Simulation summary

With r²SCAN+SOC, we obtain for the (100) surface of HfZrMo (I4mm) (5.0 Å film) a calculated bandgap energy of 0.00 eV. With LDA, we obtain for MgIrZn (Imma) an electronic DOS in a window of about ±0.4 eV centered on the Fermi energy of 0.547 states/eV per atom. With r²SCAN, we obtain for Cu-site As in rhombohedral perovskite LaCuO3 (25% As doping) an electronic DOS in a window of about ±0.4 eV centered on the Fermi energy of 0.244 states/eV per atom. With PBEsol, we obtain for a neutral Cu vacancy in La2Cu3Al (P6_3/mmc, no. 194) (supercell of 36 atoms) an electronic DOS in a window of about ±0.4 eV centered on the Fermi energy of 0.550 states/eV per atom. Calculations on a neutral B interstitial in Sr2CaCu2 (P4/mbm) (30-atom cell, from the pure elements) with PBEsol yield an E_f of 1.09 eV. With r²SCAN, we obtain for N-site P (site 1 of 2) in ScHf5N6 (C2/m, no. 12) (1 out of 18) a unit cell dimension a of 5.587 angstrom, a lattice parameter b of 9.691 angstrom, a lattice parameter c of 5.581 angstrom, a ⟨d⟩ from the doped site to its 6 NNs of 2.405 angstrom and a ΔV_atom/V_atom of 2.999 %. With HSE06, we obtain for Li3BrI2 (Imm2, no. 44) a volume of 30.1 Å³ per atom. With PBEsol, we obtain for the (110) surface of Zn2SnO4 (Cmmm) (4.8 Å film) an electron affinity of 4.57 eV. Experimentally, Zn2SnO4 (Fd-3m) has an electron affinity of 4.33 eV.